{"compound": "gaseous Rh(CO)3", "system": "name: tricarbonylrhodium", "method": "ωB97M-V//ωB97X-D3(BJ)", "change in cation energy upon geometry optimization from the neutral structure [eV]": -0.45, "E(anion, optimized) − E(anion, neutral geometry) [eV]": -0.58}
{"compound": "gaseous BCl(OiPr)", "system": "name: chloro(isopropoxo)boron", "method": "ωB97M-V//ωB97X-D3(BJ)", "change in cation energy upon geometry optimization from the neutral structure [eV]": -1.88, "E_anion(relaxed, weakly bound fragments) − E_anion(neutral geometry) [eV]": -0.81}
{"compound": "gaseous SnH3(NEt2)", "system": "name: (diethylamido)trihydridotin", "method": "ωB97M-V//ωB97X-D3(BJ)", "change in cation energy upon geometry optimization from the neutral structure [eV]": -0.56}
{"compound": "gaseous MnCl(CO)4", "system": "name: tetracarbonylchloromanganese", "method": "ωB97M-V//ωB97X-D3(BJ)", "change in cation energy upon geometry optimization from the neutral structure [eV]": -1.45, "E(anion, optimized) − E(anion, neutral geometry) [eV]": -0.29}
{"compound": "gaseous As(O)H2", "system": "name: dihydridooxoarsenic", "method": "ωB97M-V//ωB97X-D3(BJ)", "remark": "spin-contaminated", "change in cation energy upon geometry optimization from the neutral structure [eV]": -1.01}
{"compound": "gaseous CMe", "system": "name: methylcarbon", "method": "ωB97M-V//ωB97X-D3(BJ)", "change in cation energy upon geometry optimization from the neutral structure [eV]": -0.21, "E(anion, optimized) − E(anion, neutral geometry) [eV]": -0.30}
{"compound": "gaseous W(tBu)F5", "system": "name: (tert-butyl)pentafluorotungsten", "method": "ωB97M-V//ωB97X-D3(BJ)", "cation ΔE_relax (neutral geometry → loosely bound fragments) [eV]": -2.20, "E(anion, optimized) − E(anion, neutral geometry) [eV]": -0.46}
{"compound": "gaseous In(tBu)2", "system": "name: bis(tert-butyl)indium", "method": "ωB97M-V//ωB97X-D3(BJ)", "change in cation energy upon geometry optimization from the neutral structure [eV]": -0.80, "E(anion, optimized) − E(anion, neutral geometry) [eV]": -0.35}
{"compound": "gaseous BH(OH)2", "system": "name: dihydroxyborane", "method": "ωB97M-V//ωB97X-D3(BJ)", "change in cation energy upon geometry optimization from the neutral structure [eV]": -0.89}
{"compound": "gaseous InH2(SMe)", "system": "name: dihydrido(methanethiolato)indium", "method": "ωB97M-V//ωB97X-D3(BJ)", "change in cation energy upon geometry optimization from the neutral structure [eV]": -0.47, "E(anion, optimized) − E(anion, neutral geometry) [eV]": -0.57}
{"compound": "gaseous Zr(NEt2)2", "system": "name: bis(diethylamido)zirconium", "method": "ωB97M-V//ωB97X-D3(BJ)", "remark": "a ground state's spin is unsure; spin-contaminated; not a one-electron transition, so may not be a spectrum's first strong band", "energy of the optimised, rearranged cation relative to the vertically ionised molecule [eV]": -0.47}
{"compound": "gaseous Ta(OMe)2", "system": "name: dimethoxotantalum", "method": "ωB97M-V//ωB97X-D3(BJ)", "remark": "a ground state's spin is unsure", "change in cation energy upon geometry optimization from the neutral structure [eV]": -0.26, "E(anion, optimized) − E(anion, neutral geometry) [eV]": -0.06}
{"compound": "gaseous GaMe3(OMe2)", "system": "name: (dimethyl ether)trimethylgallium", "method": "ωB97M-V//ωB97X-D3(BJ)", "change in cation energy upon geometry optimization from the neutral structure [eV]": -1.11}
{"compound": "gaseous TiF4(OH2)", "system": "name: aquatetrafluorotitanium", "method": "ωB97M-V//ωB97X-D3(BJ)", "remark": "DFT may falsely share the charge between the ion's pieces", "cation ΔE_relax (neutral geometry → loosely bound fragments) [eV]": -1.74}
{"compound": "gaseous RhH(CO)4", "system": "name: tetracarbonylhydridorhodium", "method": "ωB97M-V//ωB97X-D3(BJ)", "change in cation energy upon geometry optimization from the neutral structure [eV]": -1.02}
{"compound": "gaseous C2F5CN", "system": "name: pentafluoropropionitrile", "method": "ωB97M-V//ωB97X-D3(BJ)", "remark": "DFT may falsely share the charge between the ion's pieces", "change in the cation's energy on relaxing from the neutral's geometry (the cation is much stretched) [eV]": -1.38}
{"compound": "gaseous SiMe2", "system": "name: dimethylsilicon", "method": "ωB97M-V//ωB97X-D3(BJ)", "change in cation energy upon geometry optimization from the neutral structure [eV]": -0.44, "E(anion, optimized) − E(anion, neutral geometry) [eV]": -0.12}
{"compound": "gaseous NbBr2", "system": "name: niobium dibromide", "method": "ωB97M-V//ωB97X-D3(BJ)", "change in cation energy upon geometry optimization from the neutral structure [eV]": -0.26}
{"compound": "gaseous Mo(CO)4(NH3)", "system": "name: amminetetracarbonylmolybdenum", "method": "ωB97M-V//ωB97X-D3(BJ)", "change in cation energy upon geometry optimization from the neutral structure [eV]": -0.34, "E(anion, optimized) − E(anion, neutral geometry) [eV]": -0.12}
{"compound": "gaseous CH3OO", "system": "name: methylperoxyl radical", "method": "ωB97M-V//ωB97X-D3(BJ)", "remark": "the ion is at best metastable", "change in cation energy upon geometry optimization from the neutral structure [eV]": -0.44}
{"compound": "gaseous Zn(nPr)", "system": "name: propylzinc", "method": "ωB97M-V//ωB97X-D3(BJ)", "change in cation energy upon geometry optimization from the neutral structure [eV]": -0.14, "E(anion, optimized) − E(anion, neutral geometry) [eV]": -0.08}
{"compound": "gaseous RhCp(CO)(NCMe)", "system": "name: (acetonitrile)(carbonyl)(cyclopentadienyl)rhodium", "method": "ωB97M-V//ωB97X-D3(BJ)", "change in cation energy upon geometry optimization from the neutral structure [eV]": -0.28}
{"compound": "gaseous AuCl(NH3)", "system": "name: amminechlorogold", "method": "ωB97M-V//ωB97X-D3(BJ)", "change in cation energy upon geometry optimization from the neutral structure [eV]": -0.02, "E_anion(relaxed, weakly bound fragments) − E_anion(neutral geometry) [eV]": -0.04}
{"compound": "gaseous AgMe", "system": "name: methylsilver", "method": "ωB97M-V//ωB97X-D3(BJ)", "change in cation energy upon geometry optimization from the neutral structure [eV]": -0.25, "E(anion, optimized) − E(anion, neutral geometry) [eV]": -0.04}